First-principles data

Compound & Case & Theory & Remark & Result \\
\hline
interstitial O near the a-HfO$_2$/a-InGa$_3$Zn$_2$O$_8$ interface & d = 0.7 Å from interface 1 into a-HfO$_2$, bonding: 1 O (q = +2), 2 Hf + 2 Zn (q = -2) & HISS & one site in one model; not converged with the cell's size; its depth differs with its charge; the same calculation in HSE06 missed its lab check & thermodynamic charge-state transition energy (+2/+1) measured from the valence band top of amorphous InGa$_3$Zn$_2$O$_8$ 1.85 eV \\
interstitial N near the interface of amorphous Al2O3 on amorphous InGa3Zn2O8 & 0.7 Å into the amorphous InGa3Zn2O8 from interface 2, bonded to 1 In + 2 O at charge +3, bonded to 1 Ga + 1 O + 2 Zn at charge -1 & DFT (r2SCAN) & one site in one model; the glass itself may hold the carrier; includes a wider rearrangement of the stack; the same calculation in HSE06 missed its lab check & thermodynamic charge-state transition energy (+2/+1) measured from the valence band top of amorphous InGa$_3$Zn$_2$O$_8$ 1.33 eV; thermodynamic charge-state transition energy (+1/0) measured from the valence band top of amorphous InGa$_3$Zn$_2$O$_8$ 1.47 eV \\